Calculated properties

[DFT-r2SCAN] Ba5Ga5Sn in P-6m2, Pb substituting for Sn, 1 in 4 (remark: doubtful): electronic DOS in a window of about ±0.4 eV centered on the Fermi energy = 0.335 states/eV per atom
[HLE17] Al4CuNi2Co in No. 99, neutral missing Cu atom, cell size N_atoms = 32: electronic DOS in a window of about ±0.4 eV centered on the Fermi energy = 0.325 states/eV per atom, near-EF spin polarization = 3.63 %, largest local spin magnetic moment μ_spin = 0.767 μB
[DFT-PBEsol] AgV4Te8 in No. 119: electronic DOS in a window of about ±0.4 eV centered on the Fermi energy = 0.567 states/eV per atom, near-EF spin polarization = 19.10 %, largest local spin magnetic moment μ_spin = 1.584 μB
[SOGGA] orthorhombic PtSi, Mo replacing Pt, 1 in every 16 substituted: electronic DOS in a window of about ±0.4 eV centered on the Fermi energy = 0.258 states/eV per atom
[DFT-r2SCAN] In2FeTi6 in No. 189, W replacing Ti (13-fold site), 1 in every 18 substituted: electronic DOS in a window of about ±0.4 eV centered on the Fermi energy = 1.031 states/eV per atom
[HSE03] MgSc6Ir5 in C2/m: electronic DOS in a window of about ±0.4 eV centered on the Fermi energy = 0.300 states/eV per atom
[DFT-r2SCAN] CrTiZrN3 in I4mm, neutral Cr-on-Zr antisite, 30-atom cell: electronic DOS in a window of about ±0.4 eV centered on the Fermi energy = 0.361 states/eV per atom, near-EF spin polarization = -2.94 %, net magnetic moment of the simulation cell (spin only) = 14.62 μB, largest local spin magnetic moment μ_spin = 2.663 μB
[r2SCAN+rVV10] Ni3Rh3IrW in No. 115: electronic DOS in a window of about ±0.4 eV centered on the Fermi energy = 1.025 states/eV per atom, near-EF spin polarization = -21.76 %, largest local spin magnetic moment μ_spin = 0.706 μB
[DFT (LDA)] SnTe in No. 62: electronic DOS in a window of about ±0.4 eV centered on the Fermi energy = 0.098 states/eV per atom
[r2SCAN+rVV10+SOC] ReMoS3Se in No. 8 (remark: doubtful: the average over energy may be far from the value at the Fermi level itself, and can even change the other way): electronic DOS in a window of about ±0.4 eV centered on the Fermi energy = 0.415 states/eV per atom
[DFT-PBEsol] Ti6Si2CN2 in C2: electronic DOS in a window of about ±0.4 eV centered on the Fermi energy = 0.505 states/eV per atom
[DFT-r2SCAN] Al9Cu4Ni2 in No. 164, Cd replacing Cu (next to 8 Al and 3 Ni), 1 in every 12 substituted: electronic DOS in a window of about ±0.4 eV centered on the Fermi energy = 0.222 states/eV per atom
[DFT-r2SCAN] VTa2 in No. 123: electronic DOS in a window of about ±0.4 eV centered on the Fermi energy = 1.421 states/eV per atom
[DFT-PBEsol] PtTmP in No. 187 (remark: doubtful): electronic DOS in a window of about ±0.4 eV centered on the Fermi energy = 2.681 states/eV per atom
[DFT (LDA)] Co2USi2 in No. 69, neutral missing Co atom, cell size N_atoms = 30: electronic DOS in a window of about ±0.4 eV centered on the Fermi energy = 1.696 states/eV per atom, net magnetic moment of the simulation cell (spin only) = 0.000 μB, largest local spin magnetic moment μ_spin = 0.940 μB
[DFT-r2SCAN] IrNiCuS4 in No. 74, Co replacing Ni, 1 in every 4 substituted: electronic DOS in a window of about ±0.4 eV centered on the Fermi energy = 0.471 states/eV per atom
[DFT-PBEsol] Zr3Y5N8 in No. 166: electronic DOS in a window of about ±0.4 eV centered on the Fermi energy = 0.207 states/eV per atom
[r2SCAN+rVV10] Y5Ge3O in No. 193, N replacing O, 1 in every 4 substituted: electronic DOS in a window of about ±0.4 eV centered on the Fermi energy = 0.326 states/eV per atom
[HSEsol] Ir3NbY2 in No. 194, Ta replacing Nb, 1 in every 6 substituted: electronic DOS in a window of about ±0.4 eV centered on the Fermi energy = 0.513 states/eV per atom
[rVV10] Mo3ZrS5Te3 in No. 156, neutral Te-on-S antisite defect (site 2 of 5), cell size N_atoms = 36: electronic DOS in a window of about ±0.4 eV centered on the Fermi energy = 0.255 states/eV per atom, near-EF spin polarization = 16.96 %, largest local spin magnetic moment μ_spin = 0.269 μB
[DFT-r2SCAN] RbF2 in No. 139: electronic DOS in a window of about ±0.4 eV centered on the Fermi energy = 0.869 states/eV per atom
[MS0] WPt2Si3 in Pmc21: electronic DOS in a window of about ±0.4 eV centered on the Fermi energy = 0.189 states/eV per atom
[DFT-PBEsol] ZnPd7As2Te2 in No. 139, Pb replacing As, 1 in every 4 substituted: electronic DOS in a window of about ±0.4 eV centered on the Fermi energy = 0.456 states/eV per atom
[DFT-HSE06] Ta2FeB2 in P4/mbm, neutral Fe vacancy, 30-atom cell: electronic DOS in a window of about ±0.4 eV centered on the Fermi energy = 0.229 states/eV per atom, near-EF spin polarization = 6.96 %, net magnetic moment of the simulation cell (spin only) = 10.99 μB, largest local spin magnetic moment μ_spin = 2.687 μB
[DFT-HSE06] Ta3Nb2Mo2P7 in P3m1: electronic DOS in a window of about ±0.4 eV centered on the Fermi energy = 0.273 states/eV per atom
[DFT-HSE06] Sc7P3 in P63mc, neutral Sc vacancy (site 1 of 3), 40-atom cell: electronic DOS in a window of about ±0.4 eV centered on the Fermi energy = 0.602 states/eV per atom
[DFT-PBEsol] SnPt2Sc in No. 194, Zn replacing Sn, 1 in every 8 substituted: electronic DOS in a window of about ±0.4 eV centered on the Fermi energy = 0.463 states/eV per atom
[vdW-DF] AuSb in R-3m, Bi substituting for Sb, 1 in 14: electronic DOS in a window of about ±0.4 eV centered on the Fermi energy = 0.457 states/eV per atom
[DFT-r2SCAN] Ta2W2SSe7 in P3m1, Bi substituting for Se (site 3 of 7), 1 in 21: electronic DOS in a window of about ±0.4 eV centered on the Fermi energy = 0.477 states/eV per atom
[DFT-PBEsol] Al7Ag3Y3Ge in No. 8, pair in the close arrangement: electronic DOS in a window of about ±0.4 eV centered on the Fermi energy = 0.392 states/eV per atom, pairwise interaction energy ΔE_int (positive = repulsive) = 0.038 eV
[DFT-r2SCAN] Y5SiSe4 in No. 87, neutral missing Se atom, cell size N_atoms = 30: electronic DOS in a window of about ±0.4 eV centered on the Fermi energy = 0.412 states/eV per atom
[AM05] BaZnSn2 in C2/c, Cu substituting for Zn, 1 in 8: electronic DOS in a window of about ±0.4 eV centered on the Fermi energy = 0.310 states/eV per atom